With r²SCAN, we obtain for La₂BiTe (#67) an average volume per atom of 36 Å3/atom.
Calculations on AlSiO₃ (#162) (uniaxial strain ε = -1% along [11̄00]) with SCAN yield a harmonic average of the effective mass of holes over crystal directions of 0.847 mₑ.
With HSE, we obtain for Cu₂HgSiTe₃S (#7) a computed bandgap of 1.1 eV.
Calculations on Hf2ZrCo4Ge2Si2 (Immm) with GGA-PBEsol yield a near-Fermi-level density of states (DOS, window half-width ≈ 0.4 eV) of 0.659 states/eV per atom, a modulus of rigidity (Hill average) of 111.2 GPa, an isotropic Young's modulus in the Voigt–Reuss–Hill (VRH) scheme of 279.6 GPa, a Poisson's ratio (Hill) of 0.257, an isotropic aggregate V_P of 5.950 km/s and a polycrystalline transverse sound velocity of 3.404 km/s.